crystal  space group  functional  result
orthorhombic Mn3Co4Al  Fmmm  BEEF-vdW  electronic DOS in a window of about ±0.4 eV centered on the Fermi energy 0.730 states/eV per atom; near-E_F spin polarization 70.23 %; largest single-site spin moment (m_max) 2.828 μ_B
orthorhombic Mn3CuPtNi7  Pmmm  PBEsol  electronic DOS in a window of about ±0.4 eV centered on the Fermi energy 1.030 states/eV per atom; near-E_F spin polarization 17.69 %; G_Hill 98.41 GPa; modulus of elasticity (Hill average) 254.0 GPa; largest single-site spin moment (m_max) 3.241 μ_B; Poisson's ratio ν_H in the Hill approximation 0.291